Simulation summary

## cubic Laves phase TaCr2, structure optimized with r2SCAN
GGA-PBEsol results
ballistic conductance per area (across the (001) plane): 0.736 ×10¹⁵ S/m²
ballistic conductance per area (across the (110) plane): 0.743 ×10¹⁵ S/m²
ballistic conductance per area (across the (111) plane): 0.739 ×10¹⁵ S/m²

## initially clean Cu(100) after adsorption of 3.9 I atoms per nm², reaction HI(g) → I(surface) + 1/2 H2(g), periodic surface cell, 1.01 nm² in area
r²SCAN+rVV10 results
remark: this method missed its lab check
mean reaction energy (from zero up to this coverage): -2.26 eV

## aqueous-phase Ga–O bond scission in the Ga2O3 cluster model Ga(OH)2(H2O)-OGa(OH)2(H2O) by HO2⁻ without O–O cleavage in the anion, with 3 extra explicit water molecules and 1 M etchant, route where the new group first attaches to the metal
ωB97M-V/C-PCM//B3LYP-D4 results
remark: this method missed its lab check; includes the metal's uptake of water; the metal may hold too few waters; forms with a further bridge, which can be much lower, were left out
Gibbs energy of the reactant complex relative to the separated reactants (25 °C): -73.7 kJ/mol
Gibbs energy of the first transition state relative to the separated reactants (Ga-O forms, 25 °C): -32.3 kJ/mol
Gibbs energy of the first intermediate relative to the separated reactants (with the bond whole and a new group other than water on the metal, 25 °C): -39.1 kJ/mol
Gibbs energy of the second transition state relative to the separated reactants (H transfer, 25 °C): -39.8 kJ/mol
Gibbs energy of the second intermediate relative to the separated reactants (with the bond whole and a new group other than water on the metal, 25 °C): -48.2 kJ/mol
Gibbs energy of the third transition state relative to the separated reactants (2 H transfers, 25 °C): -35.5 kJ/mol

## 4H-SiC, Si-site Be, substitution at the 2b Wyckoff site, 4-fold coordinated by carbon, mean distance 1.89 Å, chemical potentials set to those of the pure elements
HSE results
remark: a lower state may be missing; not checked against measurements
formation energy with Fermi level in mid gap: 2.75 eV
most stable charge with Fermi level in mid gap: -2 e
formation energy with Fermi level at valence band top (charge 0): 4.36 eV
formation energy with Fermi level at valence band top (charge -1): 4.76 eV
formation energy with Fermi level at valence band top (charge -2): 5.89 eV

## α-cristobalite SiO2(101) with 4.9 Q³ silanols/nm², Hf atom (in Br2HHfS; bonded to S and 2 Br, and to 2 O of the surface) of the adsorbed product of the step O-HfBr3* + H2S → O-HfBr2(SH)* + HBr (earlier: HfBr4 binds at O-H and loses Br as HBr), coverage = 0.61/nm2
PBEsol ΔSCF on r²SCAN+rVV10 geometries results
remark: not checked against measurements; the product may have lower forms; less sure for a transition metal in a compound
core-level Hf 4f7/2 binding-energy shift (relative to Hf bonded to 4 Br in gaseous HfBr4): -1.01 eV

## decomposition of adsorbed SiIN(C(CH3)(NCH3))(CH3) to adsorbed Me-amd and SiI on Si-terminated MnP-type RhSi(011) (lattice parameters b < a < c), Me-amd: N,N'-dimethylacetamidinate
optB88-vdW//rev-vdW-DF2 results
remark: not checked against measurements
reaction energy (each species adsorbed separately): 0.39 eV

## gas-phase dissociative electron attachment e⁻ + SnH(OMe)3 → Sn(OMe)3⁻ + H
ωB97M-V//ωB97X-D3(BJ) results
remark: not checked against measurements
thermochemical threshold energy at 0 K: -0.13 eV

## gas-phase dissociation IrMeF2 → IrF2 + CH3
PBE0-D3(BJ)//ωB97X-D3(BJ) results
remark: not checked against measurements
bond dissociation energy at 0 K: 2.51 eV

## rock-salt ZrN (space group Fm-3m, no. 225), structure optimized with r2SCAN
GGA-PBEsol results
product ρλ of resistivity and mean free path (constant mean free path): 6.68 ×10⁻¹⁶ Ω m²

## sinoite (Si2N2O), Si-site P, charge 0, spin 1/2, about C1 symmetry, nucleus: N with 2 Si at 1.71 Å and 1 P at 1.81 Å, 1.81 Å from the atom with the most spin
r²SCAN on HSE06 geometries results
remark: this charge is never the stable one; in a test radical the isotropic part was over 25% off the all-electron value
isotropic ¹⁴N hyperfine coupling a: 84.3 MHz
axial ¹⁴N hyperfine coupling b (A∥ = a + 2b): 10.0 MHz

## the aqueous cleavage of the Si-N bond of Si(NHSiH3)2(NH2)-NH2 (a cluster model of silicon nitride) by water (helped by H3PO4), 3 further explicit waters, etchant at 1 mol/L, associative path
ωB97M-V/C-PCM//B3LYP-D4 results
remark: this method missed its lab check; the change with temperature is unreliable; ωB97M-V's Si-N barriers are far below those from measured etch rates
log10 of the Eyring rate per bond in s⁻¹ (80 °C, 1 mol/L of etchant): 2.3
log10 of the Eyring rate per bond in s⁻¹ (160 °C, 1 mol/L of etchant): 4.4

## Au (single atom) / free-standing 1L h-BN with one V_B
rev-vdW-DF2 on r²SCAN+rVV10 geometries results
remark: the same calculation in r2SCAN+rVV10 missed its lab check
binding energy (at its deepest site, against the free atom, positive if bound): 3.89 eV
energy relative to the free atom (at the transition state for passing through): -3.13 eV
energy relative to an adatom on the pristine sheet (at its deepest site): -3.52 eV
energy relative to an adatom on the pristine sheet (at the transition state for passing through): -2.77 eV

## otherwise H-covered Si(001)-2×1, reaction Br* + H* → HBr(g) (recombinative desorption) at the two atoms of one dimer (Si-Br and Si-H), 2.36 nm² cell
transition-state theory on HSE06-D3(BJ)//r²SCAN+rVV10 results
remark: r2SCAN+rVV10 missed its lab check on barriers; a lower path may exist; the products lie above the transition state
log10 of the rate constant of crossing the barrier in s⁻¹ (400 °C): -7.5
log10 of the rate constant of crossing the barrier in s⁻¹ (600 °C): -2.5
log10 of the rate constant of crossing the barrier in s⁻¹ (800 °C): 0.7
log10 of the rate constant of crossing the barrier in s⁻¹ (1000 °C): 2.9

## gaseous NiOBr, name: bromooxonickel
PBE0-D3(BJ)//ωB97X-D3(BJ) results
remark: not checked against measurements
vertical ionization energy: 10.50 eV
adiabatic ionization energy (the cation is rearranged): 9.89 eV
vertical electron affinity: 3.23 eV
adiabatic electron affinity: 3.21 eV
anion vertical detachment energy: 3.30 eV

## random zinc-blende In0.5Ga0.5P alloy
r²SCAN results
lattice constant a: 5.678 Å
mean Ga-P bond length: 2.386 Å
mean In-P bond length: 2.537 Å

## cubic AlP, Al-site C
HSE results
remark: a lower state may be missing; this method missed its lab check on levels
zero phonon line (hole capture at charge 0): 1.77 eV
relaxation energy (hole capture at charge 0): 0.23 eV
mean phonon energy (hole capture at charge 0): 46 meV
lower bound on the Huang Rhys factor (hole capture at charge 0): 5.1
classical barrier to nonradiative capture (hole capture at charge 0): 2.54 eV
emission peak if radiative (hole capture at charge 0): 1.54 eV

## ordered Hf0.5Zr0.5O2 (space group Pc, no. 7), oxygen–hafnium divacancy, polar orthorhombic phase, Hf and Zr in alternate (001) planes, charge -1, spin 1/2, on the O site with 2 Hf and 1 Zr at a mean 2.11 Å, about C1 symmetry, nucleus: Zr with 7 O at 2.04 to 2.29 Å, 2.1 Å from the atom with the most spin
PBEsol on HSE06 geometries results
remark: this charge is never the stable one; the isotropic part is numerically unsure by about 3 MHz; the isotropic part lacks core polarization
isotropic ⁹¹Zr hyperfine coupling a: 10.2 MHz

## amorphous In-Ga-Zn oxide (In:Ga:Zn = 1:3:2), O atom (bonded to 3 Ga; 2.46 Å from the defect) at interstitial H (charge +1; as a hydroxyl; nearest metals Ga at 2.4 Å, Zn at 2.5 Å, Ga at 2.9 Å, In at 3.0 Å and In at 3.0 Å)
LAK on r²SCAN geometries results
remark: such values missed their lab check; a learned potential made the glass
quadrupole coupling C_Q of ¹⁷O: 4.32 MHz

## fluorine-passivated wurtzite ZnO(10-10) with 11.9 fluorine atoms per nm², reaction ZnBr* + F* + HBr(g) → ZnBr2* + HF(g) at a top Zn atom (originally bonded to 4 F and 1 O), periodic surface cell, 1.34 nm² in area
rev-vdW-DF2//r²SCAN+rVV10 results
remark: not checked against measurements; a state may be metastable; the surface is metastable, as it has a lower form
reaction energy of the ligand's uptake: -0.52 eV

## gas-phase reaction InMe2(CH2Ph) → InMe2 + CH2Ph
PBE0-D3(BJ) results
remark: not checked against measurements
bond dissociation enthalpy at 298 K: 207.6 kJ/mol
reaction entropy at 298 K and 1 bar: 177 J/(mol K)

## amorphous ternary oxide containing indium and zinc in a mole ratio of 1 to 3, O atom (bonded to 1 In and 3 Zn; 3.06 Å from the defect) at an O vacancy holding one H (charge +1; as H on metal; the missing O was bonded to 3 In and 1 Zn; nearest metals Zn at 2.0 Å, In at 2.1 Å, In at 2.2 Å, In at 2.7 Å and Zn at 2.8 Å)
HSE06 on r²SCAN geometries results
remark: such values missed their lab check; a learned potential made the glass; the sign means little, as η is near 1
quadrupole coupling C_Q of ¹⁷O: 2.98 MHz

## monoclinic ZrO2(010) between TiN(001) electrodes with 5.5 more O per nm², N atom (bonded to 5 Ti at 2.01 to 2.24 Å; in the electrode's outer plane) in a stack
r²SCAN ΔSCF results
remark: atoms' shifts narrowly missed their lab check; one small model of the interface
core-level N 1s binding energy (from the Fermi level, calibrated to one measured line): 396.42 eV
core-level N 1s binding-energy shift (relative to the mean line inside the electrode): -0.76 eV

## complexation of aqueous [VO(OH)3] by HF to form [VOF(OH)2] with loss of H2O
ωB97M-V/SMD//B3LYP-D4 with no outer waters results
remark: not checked against measurements, and ωB97M-V/SMD's mean absolute error on binding constants is 8.1 log units
log10 of the equilibrium constant at 25 °C: 4.6
standard Gibbs energy of reaction at 25 °C: -26.2 kJ/mol

## Si(NH2)3-NHSiH3 + 2 HF reaction in water (Si–N cleavage, silicon nitride cluster model), 3 more waters included explicitly, 1 mol dm⁻³ etchant with its components already associated, proceeds associatively
ωB97M-V/C-PCM//B3LYP-D4 results
remark: this method missed its lab check; the change with temperature is unreliable; probably overstates the barrier, as another protonated group would leave first; ωB97M-V's Si-N barriers are far below those from measured etch rates
log10 of the Eyring rate per bond in s⁻¹ (80 °C, 1 mol/L of preassociated etchant): 6.4

## TaSi2 (space group P6222), Ge migration by the interstitial mechanism
r²SCAN results
remark: not checked against measurements
migration barrier (along [001]): 0.90 eV
migration barrier (in all three dimensions): 1.31 eV
solution energy at the highest saddle (against bulk Ge): 5.63 eV
energy of the true interstitial above the lowest form, where it takes a host atom's site: 0.40 eV
migration barrier as a true interstitial, never resting on a host atom's site: 1.75 eV

## amorphous Si3N4 with 4.3×10¹⁴ cm⁻² NH2 and 4.3×10¹⁴ cm⁻² NH, reaction Mo(CO)6 → MoC6O6(NH2)* (in which the surface's Si-N bond parts, with what it took from the surface in brackets) at a full inhibitor layer of benzenethiol (bound by PhSH + NH2* → C6H5S* + NH3; 3.4 per nm²), less one molecule per cell,, 1.16 nm² surface unit cell, gas-phase pressure of 10 Pa
transition-state theory on r²SCAN+rVV10 results
remark: not checked against measurements; its edge-sharing tetrahedra may be unusually reactive; one patch of a glass that a learned potential made; the product can fall back, so it assumes a further step that takes 1 s; the slab has a lower form; with estimated vibrations
log10 of the net rate per site in s⁻¹, ignoring competing reactions (150 °C): -14.0
log10 of the net rate per site in s⁻¹, ignoring competing reactions (250 °C): -11.4
log10 of the net rate per site in s⁻¹, ignoring competing reactions (350 °C): -10.6

## wurtzite AlN, vacant N site, charge 0, spin 1/2, about Cs symmetry, nucleus: Al with 3 N at 1.89 to 1.93 Å, 3.12 Å from the atom with the most spin, mean of 3 alike
r²SCAN on HSE06 geometries results
remark: the isotropic part lacks core polarization
isotropic ²⁷Al hyperfine coupling a: 167 MHz
axial ²⁷Al hyperfine coupling b (A∥ = a + 2b): 14.5 MHz

## single N2 molecule in an interstitial position in amorphous Ga2O3, defect charge 0, in molecular form as N2, without metal–nitrogen bonding
r²SCAN results
remark: a learned potential made the glass
N-N bond length: 1.093 Å
highest harmonic wavenumber of the defect's atoms, with the host held: 2401 cm-1
mean Bader charge of that N: -0.04 e

## bixbyite In2O3 (space group Ia-3), Mo on In's site, in its lowest form at each charge
HSE results
remark: the supercell may bias an open shell's anisotropy; not checked against measurements
change in formation energy at a hydrostatic volume change of -1.5% (charge +1, Fermi level at the valence band top): -67 meV
change in formation energy at a hydrostatic volume change of +1.5% (charge +1, Fermi level at the valence band top): 66 meV
change in formation energy at -2% biaxial strain in the (001) plane in the most favourable orientation (charge +1, Fermi level at the valence band top): -64 meV
change in formation energy at +2% biaxial strain in the (001) plane in the most favourable orientation (charge +1, Fermi level at the valence band top): 115 meV
change in formation energy at -1% strain under uniaxial stress along [110] in the most favourable orientation (charge +1, Fermi level at the valence band top): -20 meV
change in formation energy at +1% strain under uniaxial stress along [110] in the most favourable orientation (charge +1, Fermi level at the valence band top): 8 meV

## fourth transition state in the aqueous cleavage of the V-O bond of VO(OH)2-OVO(OH)2 (a cluster model of V2O5) by H2O2 (keeping its O-O bond), 3 further explicit waters, etchant at 1 mol/L, a path on which the metal first binds the new group; at this point: H transfer
B3LYP-D4/C-PCM results
V-O distance (bond to the leaving group): 1.889 Å
magnitude of the imaginary frequency: 642 cm-1

## gaseous SnEt, name: ethyltin
binary-encounter-Bethe (BEB) theory on Hartree-Fock orbitals with an ωB97M-V threshold results
remark: not checked against measurements
total electron-impact ionization cross section at 8 eV: 0.450 Å²
total electron-impact ionization cross section at 10 eV: 1.40 Å²
total electron-impact ionization cross section at 12 eV: 2.35 Å²
total electron-impact ionization cross section at 15 eV: 3.70 Å²
total electron-impact ionization cross section at 20 eV: 6.11 Å²
total electron-impact ionization cross section at 30 eV: 8.99 Å²

## amorphous ternary oxide containing gallium and zinc in a mole ratio of 1 to 2, Ga atom (neighbours O at 1.86, 1.93, 1.98 and 1.99 Å; nearest metal Ga at 2.83 Å; 1.75 Å from the defect) with the most spin in its sphere at an O vacancy (charge +1; the missing O was bonded to 1 Ga and 2 Zn; nearest metals Ga at 1.8 Å, Zn at 2.1 Å, Zn at 2.3 Å, Zn at 3.2 Å and Ga at 3.4 Å)
HSE06 on r²SCAN geometries results
remark: a learned potential made the glass; it may ionize in a larger cell; this form is never the stable one in HSE06
net s spin on the atom (in its PAW sphere): 0.084 electrons
net p spin on the atom (in its PAW sphere): 0.059 electrons
net d spin on the atom (in its PAW sphere): 0.011 electrons